## amorphous Ga-Zn oxide (Ga:Zn = 5:1), O atom (neighbours Ga at 1.83 Å (which has 4 O), Ga at 1.88 Å (4 O), Ga at 1.99 Å (6 O); 2.36 Å from the defect) at interstitial H (charge -1; as H on metal; nearest metals Zn at 1.6 Å, Ga at 1.7 Å, Ga at 3.0 Å, Ga at 3.1 Å and Ga at 3.6 Å)
LAK on r2SCAN geometries results
remark: such values missed their lab check; a learned potential made the glass; usually not the lowest form at this charge
¹⁷O quadrupolar coupling constant C_Q: 6.08 MHz
ηQ: 0.50

## the aqueous cleavage of the Si-Ge bond of SiH2(GeH3)-GeH3 (a cluster model of SiGe) by HF2⁻, 1 further explicit water, etchant at 1 mol/L, associative path
PBE0-D3(BJ)/SMD//B3LYP-D4 results
remark: this method missed its lab check; a lower path may exist; with so few waters the barrier may be far off; ωB97M-V's barriers for Ge and SiGe are far above those from measured etch rates
ΔG‡(25 °C, largest rise from reactants or any earlier minimum): 101.7 kJ/mol
decadic logarithm of the Eyring–Polanyi rate per bond in s⁻¹ at 25 °C with etchant at 1 mol dm⁻³: -5.0

## corundum (Al2O3), C on the O site, μ_tot(q = +3) = 1 μB, μ_tot(q = +2) = 0 μB
HSE06 results
remark: it has rearranged away from the named sites; such values missed their lab check
E(q = +3, Req of q = +2) − E(q = +3, Req of q = +3): 1.71 eV
S (q = +3, from the q = +2 geometry): 23
effective mode energy in charge state +3, one-dimensional +3/+2 configuration coordinate: 70 meV
E(q = +2, Req of q = +3) − E(q = +2, Req of q = +2): 1.72 eV
S (q = +2, from the q = +3 geometry): 23
effective mode energy in charge state +2, one-dimensional +3/+2 configuration coordinate: 68 meV

## α-quartz O2Si, Ga on the Si site next to Ge on the Si site, charge +1, spin 1, about C1 symmetry, nucleus: O with 2 Si at 1.59 to 1.64 Å, 4.88 Å from the atom with the most spin
r2SCAN on HSE06 geometries results
remark: in a test radical the isotropic part was over 25% off the all-electron value
isotropic hyperfine parameter a for ¹⁷O: -3.54 MHz
anisotropic part b of the ¹⁷O hyperfine interaction (A∥ = a_iso + 2b): -7.08 MHz

## zinc-blende AlAs [F-43m, No. 216], He at an interstitial site, in the most stable geometry along its diffusion pathway
GGA-PBEsol results
remark: not checked against measurements
triply degenerate eigenvalue of the elastic dipole tensor (q = 0, > 0 for dilatation of the crystal): 1.7 eV

## wurtzite Al0.67Sc0.33N alloyed with Zn and Hf at 2.08% and 2.08% of the cation sites, respectively, σ = 0, Al30Sc16HfZnN48 SQS (one configuration), lowest path found for P reversal of 48 f.u., no constraint on the path
r²SCAN results
remark: not checked against measurements; its saddle is one of uniform reversal
ΔEsw (switching barrier): 77.5 meV per formula unit

## beta-Ga2O3 [C2/m], Ge on Ga's site next to interstitial O, charge 0, spin 1/2, on the Ga site with 4 O at a mean 1.84 Å, about C1 symmetry, nucleus: Ga with 6 O at 1.93 to 2.07 Å, 2.89 Å from the atom with the most spin
HSE06 results
remark: this charge is never the stable one; the isotropic part lacks core polarization
⁶⁹Ga isotropic hyperfine coupling: -23.9 MHz
Ga-69 dipolar hyperfine constant A_dip (A∥ = A_iso + 2A_dip): -0.53 MHz

## h-BN [P63/mmc, No. 194], Al on the B site next to N on the B site, at the experimental lattice parameters, charge state 0
r²SCAN results
remark: such values missed their lab check, which had only other elements
initial-state shift in B 1s core-electron binding energy (ΔCEBE) from its perfect-crystal value, for a single atom 4.0 Å from the defect center: 0.79 eV

## pristine TiN(100), surface Ti atom (bonded to 5 N, and to N of the adsorbate; level with the adsorbate-free surface's top heavy atom) beside intact adsorbed Sn(NMe2)4, at a coverage of 0.86/nm²
r2SCAN+rVV10 results
remark: at best metastable, as a reacted form is lower
distance from Ti to its nearest bonded N neighbour: 2.09 Å
Ti-N bond length (max): 2.14 Å
Ti–N bond length to the adsorbate: 2.53 Å

## H-decorated N vacancy near the interface of Al0.25Ga0.75N grown pseudomorphically on GaN(0001), 1.0 Å into the Al0.25Ga0.75N from interface 1, the Ga face, (0001), of GaN against Al0.25Ga0.75N
r²SCAN results
remark: one site in one model; the passivant doesn't stay bonded at the defect; the same calculation in HSE06 missed its lab check
(+2/0) charge transition level above the VBM of GaN: 1.75 eV

## second transition state in the aqueous cleavage of the Si-Si bond of SiH2(OH)-SiH3 (a cluster model of silicon) by water (helped by NH3), 3 further explicit waters, etchant at 1 mol/L, associative path; at this point: Si-Si breaks
ωB97M-V/SMD//B3LYP-D4 results
WBI(Si–Si_leaving): 0.40
IAO charge on the central Si atom: 1.22 e
leaving-silicon IAO charge: -0.17 e

## Si(100)-(2×1):OH,H (1 OH + 1 H per dimer, all OH on one side of the row), reaction O-H* + O-AlMe(OiPr)* → (O)2Al(OiPr)* + CH4 (later ligand exchange; following O-H* + AlMe2(OiPr) → O-AlMe(OiPr)* + CH4; the grafted Al is bonded to one O and one OH of the surface), A_cell = 1.18 nm²
HSE06-D3(BJ)//r2SCAN+rVV10 results
remark: not checked against measurements
reaction energy to the separated products: -0.26 eV
ΔEr to the adsorbed state, before desorption: -0.41 eV
ΔE for desorption of the volatile product: 0.15 eV

## aqueous cleavage of the Si-As bond of SiF3-AsH2 (a cluster model of arsenic-doped silicon) by HF, 3 additional explicit H₂O, etchant at 1 mol L⁻¹, associative reaction path
PBE0-D3(BJ)/SMD//B3LYP-D4 results
remark: this method missed its lab check; in ωB97M-V/SMD it lies below a neighboring minimum, so is no barrier from that side
ΔG at 25 °C from the separated reactants to the first transition state (Si–F bond formation with hydrogen transfer): 35.2 kJ/mol

## heavily beryllium-doped silicon (Fd-3m, 3.12% of sites substituted, 1.5×10²¹ cm⁻³), non-SOC calculation, ordered array of neutral impurities, host at its undoped r2SCAN lattice constants
HSE06 on r2SCAN geometries results
remark: this method missed its lab check
theoretical ΔEg on doping (host-like band edges): -0.202 eV

## adsorbate-free Mo(110), C atom (bonded to 3 H and N; one of 8 alike) of intact adsorbed Zr(NMe2)4, at a coverage of 0.89/nm²
RPBE ΔSCF on r2SCAN+rVV10 geometries results
remark: not checked against measurements
core-level C 1s binding-energy shift (relative to C bonded to 3 H and N in gaseous Zr(NMe2)4, a mean over 8 such atoms, after adding the adsorbate-free surface's work function): -0.81 eV

## a free-standing (0001) film of 6 cation layers cut from hexagonal (P-3m1) La2O3, indexed on a 3.9 × 3.9 × 6.1 Å cell, 2×2 cell, bare, doped with 1 Al for La per 53 Å² cell, dopants in the second cation layer
PBEsol on r2SCAN+rVV10 geometries results
remark: not checked against measurements
solution energy (taking up corundum and giving off hexagonal La2O3): 1.212 eV per Al
vacuum-level step change ΔΔE_vac (doped minus undoped, dopant side minus opposite side): 0.55 eV